r²SCAN gives crystalline Zr3AlC4 on top of a-HfSiO4, interfacial oxygen 7 nm⁻² (remark: a learned potential made the glass; this method failed its lab check) an effective work function of the metal on the dielectric of 3.938 eV.
r²SCAN gives crystalline Zr3TaN4 on amorphous HfO2 with 2 O/nm² between them (remark: a learned potential made the glass; this method failed its lab check) an effective work function of the metal on the dielectric of 3.856 eV.
r²SCAN predicts that largely disordered MoPb on top of a-HfO2, interfacial oxygen 4.5 nm⁻² (remark: a learned potential made the glass; this method failed its lab check) has an effective work function of the metal on the dielectric of 4.611 eV.
r²SCAN gives crystalline Ta3Hf on top of a-ZrO2, interfacial oxygen 2 nm⁻² (remark: a learned potential made the glass; this method failed its lab check) an effective work function of the metal on the dielectric of 3.774 eV.
r²SCAN predicts that crystalline Cr3Mg on amorphous HfO2 with 7 O/nm² between them (remark: a learned potential made the glass; this method failed its lab check) has an effective work function of the metal on the dielectric of 3.835 eV.
r²SCAN predicts that Sn3Ta on top of a-ZrO2 (remark: a learned potential made the glass; this method failed a lab check: effective work function on HfO₂) has an effective work function of the metal on the dielectric of 4.290 eV.
r²SCAN gives crystalline molybdenum mononitride on top of a-HfO2 (remark: a learned potential made the glass; this method failed its lab check) an effective work function of the metal on the dielectric of 4.069 eV.
r²SCAN gives largely disordered magnesium on top of a-HfSiO4, interfacial oxygen 4.5 nm⁻² (remark: a learned potential made the glass; this method failed its lab check) an effective work function of the metal on the dielectric of 3.664 eV.
r²SCAN gives crystalline Zr3TiC4 on top of a-Al2O3, interfacial oxygen 2 nm⁻² (remark: a learned potential made the glass; this method failed its lab check) an effective work function of the metal on the dielectric of 3.450 eV.
r²SCAN predicts that crystalline VWN2 on top of a-HfO2, interfacial oxygen 2 nm⁻² (remark: a learned potential made the glass; this method failed its lab check) has an effective work function of the metal on the dielectric of 4.400 eV.
r²SCAN gives crystalline Ni3Ir on top of a-HfO2, interfacial oxygen 2 nm⁻² (remark: a learned potential made the glass; this method failed its lab check) an effective work function of the metal on the dielectric of 5.103 eV.
r²SCAN gives Ga3Pt on top of a-Al2O3 (remark: a learned potential made the glass; this method failed a lab check: effective work function on HfO₂) an effective work function of the metal on the dielectric of 3.895 eV.
r²SCAN gives crystalline Mo3Ni on amorphous ZrO2 with 2 O/nm² between them (remark: a learned potential made the glass; this method failed its lab check) an effective work function of the metal on the dielectric of 4.210 eV.
r²SCAN gives Ir3V on top of a-HfO2 (remark: a learned potential made the glass; this method failed a lab check: effective work function on HfO₂) an effective work function of the metal on the dielectric of 4.611 eV.
r²SCAN predicts that iron monosilicide on top of a-HfO2 (remark: a learned potential made the glass; this method failed a lab check: effective work function on HfO₂) has an effective work function of the metal on the dielectric of 4.167 eV.
r²SCAN gives Ba3Rh on top of a-HfSiO4 (remark: a learned potential made the glass; this method failed a lab check: effective work function on HfO₂) an effective work function of the metal on the dielectric of 3.689 eV.
r²SCAN predicts that largely disordered AlPd on top of a-HfO2, interfacial oxygen 7 nm⁻² (remark: a learned potential made the glass; this method failed its lab check) has an effective work function of the metal on the dielectric of 4.165 eV.
r²SCAN predicts that Ir3Al on top of a-SiO2 (remark: a learned potential made the glass) has an effective work function of the metal on the dielectric of 4.717 eV, a vacuum WF of the gate electrode with the dielectric removed of 4.698 eV and a rigid work of separation of 1.076 J m-2.
r²SCAN predicts that crystalline TaZrC2 on top of a-Al2O3, interfacial oxygen 4.5 nm⁻² (remark: a learned potential made the glass; this method failed its lab check) has an effective work function of the metal on the dielectric of 3.900 eV.
r²SCAN predicts that In3Pd on top of a-ZrO2 (remark: a learned potential made the glass; this method failed a lab check: effective work function on HfO₂) has an effective work function of the metal on the dielectric of 4.070 eV.
r²SCAN gives Sc3Mo on amorphous HfO2 (remark: a learned potential made the glass; this method failed a lab check: effective work function on HfO₂) an effective work function of the metal on the dielectric of 3.334 eV.
r²SCAN gives zirconium trialuminide on top of a-HfO2 (remark: a learned potential made the glass; this method failed a lab check: effective work function on HfO₂) an effective work function of the metal on the dielectric of 3.451 eV.
r²SCAN gives largely disordered CdNi on top of a-ZrO2, interfacial oxygen 4.5 nm⁻² (remark: a learned potential made the glass; this method failed its lab check) an effective work function of the metal on the dielectric of 4.774 eV.
r²SCAN gives largely disordered MgSr on top of a-ZrO2, interfacial oxygen 7 nm⁻² (remark: a learned potential made the glass; this method failed its lab check) an effective work function of the metal on the dielectric of 3.452 eV.
r²SCAN gives V3Pd on amorphous HfO2 (remark: a learned potential made the glass; this method failed a lab check: effective work function on HfO₂) an effective work function of the metal on the dielectric of 3.916 eV.
r²SCAN predicts that W3Zr on top of a-ZrO2 (remark: a learned potential made the glass; this method failed a lab check: effective work function on HfO₂) has an effective work function of the metal on the dielectric of 3.781 eV.
r²SCAN predicts that AuRu on amorphous HfO2 (remark: a learned potential made the glass; this method failed a lab check: effective work function on HfO₂) has an effective work function of the metal on the dielectric of 4.764 eV.
r²SCAN gives crystalline V3YN4 on amorphous HfO2 (remark: a learned potential made the glass; this method failed its lab check) an effective work function of the metal on the dielectric of 3.650 eV.
r²SCAN predicts that crystalline TiVC2 on amorphous ZrO2 with 7 O/nm² between them (remark: a learned potential made the glass; this method failed its lab check) has an effective work function of the metal on the dielectric of 3.823 eV.
r²SCAN predicts that ReRu on top of a-HfO2 (remark: a learned potential made the glass; this method failed a lab check: effective work function on HfO₂) has an effective work function of the metal on the dielectric of 4.348 eV.
r²SCAN predicts that largely disordered AgAl on amorphous Al2O3 with 7 O/nm² between them (remark: a learned potential made the glass; this method failed its lab check) has an effective work function of the metal on the dielectric of 4.147 eV.
r²SCAN gives aluminum antimonide on top of a-SiO2 (remark: a learned potential made the glass) an effective work function of the metal on the dielectric of 4.287 eV, a vacuum WF of the gate electrode with the dielectric removed of 4.457 eV and a rigid work of separation of 0.508 J m-2.